Simulation summary

crystal; system; method; result
ZrO₂ in the tetragonal P42/nmc phase; lattice-matched to the polar phase's (011) plane under +2% biaxial strain, in its own preferred orientation by energy; r2SCAN+rVV10; "crystal volume per cation-sublattice site 34.71 Å³; mean biaxial stress (tension positive) 5.5 GPa"
polar orthorhombic HfO₂ with Ce substituting for 6.25% of the cations; -3% biaxial strain relative to the polar phase's (111) plane, lowest-energy orientation for this phase, one Hf₃₀Ce₂O₆₄ SQS cell; r2SCAN+rVV10; "crystal volume per cation-sublattice site 32.50 Å³; mean biaxial stress (tension positive) -13.3 GPa"
polar orthorhombic (Pca2_1) ZrO₂, La on 3.12% of cation sites, Al on 3.12% of cation sites, compensating O vacancies on 1.56% of O sites; cell relaxed to zero stress, single Zr₃₀LaAlO₆₃ SQS, all units switched together through Pbcm, oxygen penetrating the cation planes; r2SCAN+rVV10; "volume per cation at the transition state 33.23 Å³; theoretical electronic band gap (at the transition state) 3.8 eV"
polar orthorhombic (Pca21) HfO2 with Ca on 6.25% of the cation sites and compensating vacancies on 3.12% of the O sites; (001) film at +2% biaxial strain, one quasi-random Hf30Ca2O62 cell; r2SCAN+rVV10; "crystal volume per cation-sublattice site 34.41 Å³; average anion off-centering along the polar direction, relative to the fluorite sites 0.248 Å; mean biaxial stress (tension positive) 8.0 GPa"